First-principles data

Formula & Case & Theory & Remark & Result \\
\hline
Cu2O(100) with 5.6 bridging OH per nm² (a model of copper's native oxide) & reaction Ru(tmm)(CO)3 → Ru(tmm)(CO)2* + CO (Ru(tmm)(CO)3 = tricarbonyl(trimethylenemethane)ruthenium) at a full inhibitor layer of bis(dimethylamino)dimethylsilane (bound by SiMe2(NMe2)2 + H* → SiC4H12N* + C2H7N; 1.4 per nm²), less one molecule per cell,, 1.43 nm² cell & HSE06-D3(BJ)//r2SCAN+rVV10 & not checked against measurements; an unconfirmed saddle & energy of the transition state with respect to the separated reactants 0.77 eV; ΔE‡ (from the adsorbed state) 1.54 eV; shift of the transition-state energy by the inhibitor, inhibited less uninhibited surface, each at its best site -0.26 eV \\
amorphous In-Ga-Zn oxide (In:Ga:Zn = 2:1:2) & - & DFT-r2SCAN & a learned potential made the glass; not checked against measurements & average effective mass of electrons 0.219 m_0 \\